Calculations on CoSi2 (Fm-3m) (0.2 at.% excess Si) with PBEsol + dilute-defect thermodynamics (remark: the same calculation in r2SCAN missed its lab check on diffusion in compounds) yield an E$_{a}$,eff(V_Co, 300 °C), formation plus migration of 2.93 eV, an E$_{a}$,eff(V_Si, 300 °C), formation plus migration of 4.42 eV, an effective activation energy for diffusion via the Si antisite-vacancy pair at 300 °C (formation + migration) of 2.56 eV, a Q$_{eff}$ for diffusion via divacancies at 300 °C, E$_{f}$ + E$_{m}$ of 3.84 eV, a total effective activation energy Q for diffusion by Co_i at 300 °C, sum of interstitial formation and migration terms of 3.47 eV and a total effective activation energy Q for diffusion by Si_i at 300 °C, sum of interstitial formation and migration terms of 3.80 eV.